Calculated properties

Crystal  Case  Method  Remark  Result
H/Si0.5Ge0.5(100)-(2×1) with two H per dimer (one on each atom)  band of the symmetric N-C stretch of CH3 bonded to N (3 modes per cell) at the reacting site after the step Si-H* + Hf(NMe2)4 → Si-Hf(NMe2)3* + HNMe2, lateral cell size 1.2 nm²  PBEsol  not checked against measurements; one random arrangement of the alloy; the product may have lower forms  per-cell infrared absorption intensity for light polarized normal to the surface 12 km/mol
wurtzite Al0.67Sc0.33N(0001) capacitor with short-circuited W(110) electrodes  8 cation planes thick, ordered alloy with zigzag chains of the rarer cation, bcc W strained to fit the film, abrupt single-domain model, with 1 N added for each outermost cation at its top interface, polarized toward the top interface  PBEsol on r2SCAN+rVV10 geometries  not checked against measurements  Ez in the film (+z along the out-of-plane polarization) 4.8 MV/cm
low-density amorphous structure of InGaZnO4 at 5.24 grams per cubic centimetre  Zn atom (bonded to 5 O; 3.76 Å from the defect) at an O vacancy with one H 3.1 Å away (charge -1; as H on metal; the missing O was bonded to 1 In, 2 Ga and 1 Zn; the metals nearest to the vacant site are Zn at 1.6 Å, In at 2.0 Å, Ga at 2.3 Å, In at 3.2 Å and Ga at 3.4 Å)  LAK on r2SCAN geometries  such values missed their lab check; a learned potential made the glass; it may ionize in a larger cell; metals trap two of the electrons, and in HSE06 such forms are almost never as stable as charge +1  electric quadrupole interaction constant C_Q(⁶⁷Zn) -24.3 MHz
diamond(111), with one H on each top C atom, after replacing 13.7 H per nm² by F  lateral cell area of 0.88 nm²  r2SCAN+rVV10  -  q_F from Bader charge analysis, averaged over added F with 1 C in the first coordination shell -0.64 e; ⟨d(F–C)⟩ for added F bonded to 1 C 1.376 angstrom
a-In–Ga–Zn–O with cation ratio In:Ga:Zn = 2:1:2  Zn atom (neighbours O at 1.89, 1.98, 1.99 and 2.09 Å; nearest metal Zn at 3.20 Å), melt-quench model no. 6, without defects  LAK ΔSCF on r2SCAN geometries  not checked against measurements; a learned potential made the glass  XPS chemical shift ΔEb of the Zn 2p level relative to its mean in the defect-free film -0.13 eV
monoclinic HfO2(-111) hydroxylated to 2.3 bridged and 2.3 terminal OH groups/nm²  surface Hf atom (bonded to 5 O, and to O of the adsorbate; 1.5 Å below the adsorbate-free surface's top heavy atom) beside intact adsorbed HCHO, at a coverage of 0.76/nm²  PBEsol ΔSCF on r2SCAN+rVV10 geometries  its lab check passed, but had no case like this; its calibration, in a metal, may not carry over; a bond of the surface opens; less sure for a transition metal in a compound  Hf 4f7/2 binding energy (referenced to the vacuum level of the adsorbate-free surface, calibrated to one measured line) 20.86 eV
chlorinated rutile TiO2(110), with 2.6 terminal Cl and 2.6 bridging Cl per nm²  C atom (bonded to 2 H, O and C) of intact adsorbed EtOH, at a coverage of 0.87/nm²  r2SCAN ΔSCF on r2SCAN+rVV10 geometries  not checked against measurements  C 1s CLS relative to the free EtOH molecule, C bound to 2 H, O and C 0.23 eV; initial-state part of the C 1s shift (relative to C bonded to 2 H, O and C in gaseous EtOH) 1.86 eV; final-state (screening) part of the C 1s shift (relative to C bonded to 2 H, O and C in gaseous EtOH) -1.63 eV
interstitial H near the HfO2/Ge(001) interface  7.0 Å into Ge, measured from interface 1, the upper (001) Ge face in contact with HfO2, 2 Ge bonds (q = +1), 1 Ge bonds (q = -1)  r2SCAN  one site in one model; a metastable level in HSE06; the same calculation in HSE06 missed its lab check  (0/-1) charge transition level above the Ge VBM 0.07 eV
aqueous conversion of [Hf(C8H4O4)(OH)2(H2O)3] (distorted pentagonal bipyramidal, singlet, ligand bound by 2 carboxyl O) to [Hf(C8H5O4)(OH)3(H2O)2] (octahedral, singlet, ligand bound by 1 carboxyl O, protonated at carboxyl O)  balanced by liquid water; ligand, in any protonation state: phthalate  PBE0-D3(BJ)/SMD//B3LYP-D4 with no outer waters  not checked against measurements  standard ΔG at 25 °C -7.3 kJ/mol
gas-phase dissociative ionization e⁻ + ZrCp(NH2)2 → Zr(NH2)2⁺ + Cp + 2 e⁻  -  CCSD(T)//ωB97X-D3(BJ)  not checked against measurements  thermodynamic threshold (T = 0 K) 10.74 eV
amorphous In-Ga-O with In:Ga = 3:1  O atom (neighbours In at 2.13 Å (which has 6 O), In at 2.14 Å (6 O), In at 2.14 Å (6 O), In at 2.30 Å (6 O)), undefected host, quenched structure no. 5, broadening width 1 eV, energies corrected to reproduce the experimental peak in ZnO  r2SCAN with half a core hole  not checked against measurements; a learned potential made the glass  X-ray absorption cross-section σ at O K-edge peak 1 of 3 1.20 Mb; O K-edge XANES peak height (absolute cross section, 2nd of 3 peaks) 0.98 Mb; oxygen K-edge X-ray absorption cross section at peak 3 of 3 0.92 Mb
amorphous Na2Si2O5  over 5 cells of 108 atoms  r2SCAN on r2SCAN+rVV10 geometries  a learned potential made the glass  computed median zone-centre band gap, inclusive of band-tail states 4.17 eV
W(110) with 0.5 ML O in threefold hollows, (2×1)  recoil ejection of O from the surface, outermost O held by 3 O-W bonds to the surface, knocked at 25° to the outward normal with a random open azimuth, 8.207 eV recoil, single trajectory, 1.13 nm² slab cell, 0 K  r2SCAN molecular dynamics  -  local magnetic moment in the atomic spheres of the O at 6.62 fs 0.00 Bohr magnetons; local magnetic moment in the atomic spheres of the O at 13.71 fs 0.00 Bohr magnetons; local magnetic moment in the atomic spheres of the O at 25.24 fs 1.10 Bohr magnetons; local magnetic moment in the atomic spheres of the O at 40.36 fs 1.30 Bohr magnetons; local magnetic moment in the atomic spheres of the O at 61.8 fs 1.43 Bohr magnetons; local magnetic moment in the atomic spheres of the O at 88.57 fs 1.46 Bohr magnetons
reaction Rh(acac)(cod)* → Rh(acac)* + cod* on Rh(111) precovered with 5.7 CO per nm²  1.57 nm² cell, acac: acetylacetonate, cod: 1,5-cyclooctadiene  RPBE//rev-vdW-DF2  only an estimate, as no saddle converged; the reactant is unbound in this method, so this means little  activation energy from the adsorbed reactant 2.62 eV
decomposition of SiCl4* to SiCl3* + Cl* over silicon-terminated TaSi2(10-12) with preadsorbed iodine (6.5 atoms/nm²)  simulation cell of 1.53 nm² in the surface plane  optB88-vdW//rev-vdW-DF2  the same calculation in rev-vdW-DF2 missed its lab check on clean surfaces' barriers; the surface itself rearranges; an adsorbed state may be short-lived; the barrier may be too high, as the path starts above the reactants' lowest state; the layer rearranges into a higher form than its reference, and a lower one may exist; the search may have missed a lower arrangement of the layer; DFT didn't follow the whole path  activation energy from the adsorbed reactant 3.03 eV
reaction Co(iPr-dad)2* → Co(CH3CH(CH3)NCHCNCH(CH3)CH3)(iPr-dad)* + H* on Si-terminated CoSi2(111) precovered with 2.0 N(CH3)2 per nm²  1.49 nm² cell, iPr-dad: 1,4-diisopropyl-1,4-diazabutadiene  optB88-vdW//rev-vdW-DF2  the same calculation in rev-vdW-DF2 missed its lab check on clean surfaces' barriers; the barrier may be too high, as the path starts above the reactants' lowest state; any barrier to entering the layer is left out  transition-state energy referenced to the vapor-phase reactant -0.53 eV